TiIrZnAl (#216) by DFT (PBEsol) → CBM effective mass 1.26 m0
ordered Mg0.2Cd0.8Se0.4Te0.6 (#160), pressurized to 2 GPa by hybrid DFT (HSE06) → cell length a 4.444 Å, c 54.44 Å, ρ_calc 5.429 g/cm³, average nearest-neighbor distance 2.695 Å, min. Se–1NN distance 2.625 Å, d_max from Se to its first coordination shell 2.677 Å
MoSnS4 (#82) by TASK (remark: doubtful: the gap is so narrow that the bands may be inverted) → directional harmonic mean hole mass ⟨1/mh*⟩⁻¹ 0.312 m0
Pb4SnS4Se (R-3m), -1% biaxial strain in the (0001) plane by r2SCAN+rVV10+SOC → calculated VBM–CBM gap 0.00 eV
LaBN2 (#166), under biaxial strain of -0.75% in the (10-10) plane by DFT (LDA) → calculated VBM–CBM gap 2.54 eV
In2Al2NP3 (Pmm2), -3% uniaxial strain along [010] by hybrid DFT (HSE06) → atomic volume 19.6 Å³/atom
MgY2SnN4 (I-42m) by PET-OMat-S (machine-learned potential) → elastic stiffness constant C44 46.98 GPa, Poisson's ratio νH in the Hill approximation 0.340, longitudinal acoustic velocity (polycrystalline average) 5.697 km/s, vt (polycrystal) 2.805 km/s, Debye temperature ΘD from the average sound velocity 368.4 K
NaHgSbO4 (I-4) by GW (G0W0@HSE06) → calculated direct gap Eg,dir 3.553 eV
ordered In0.5Al1.5NAs (#156), under biaxial strain of -0.5% in the (11-20) plane by DFT (PBEsol) → relative change in the (11-20) interplanar spacing 0.483 %
Ta4Ti3 (P6/mmm) by SevenNet-l3i5 (machine-learned potential) → lowest optical phonon frequency at Γ (imaginary shown as negative) 61.15 1/cm
open-framework Si (Si24), +2.25% shear, axes [010] and [001] by DFT (r2SCAN) → lowest optical phonon frequency at Γ (imaginary shown as negative) 58.95 1/cm
Sr4SnTe5 (R-3m) by DFT (PBEsol) → directional harmonic mean hole mass ⟨1/mh*⟩⁻¹ 0.638 m0, Hill-averaged shear modulus GH 22.05 GPa, Young's modulus E in the Hill approximation 55.29 GPa, elastic stiffness constant C11 64.65 GPa, elastic stiffness constant C12 18.42 GPa
AgCuCdSnSeS3 (#1), under biaxial strain of -1.5% in the (010) plane by DFT (r2SCAN) → lowest optical phonon frequency at Γ (imaginary shown as negative) 41.28 1/cm
As2STeSe (#10) by rVV10 (remark: doubtful: the gap is so narrow that the bands may be inverted) → directional harmonic mean hole mass ⟨1/mh*⟩⁻¹ 0.169 m0
LaPdGe (#109) by DFT (PBEsol) → heat of formation -0.95 eV atom⁻¹
Mg2CdTeSe2 (#4) by optB88-vdW → calculated VBM–CBM gap 1.74 eV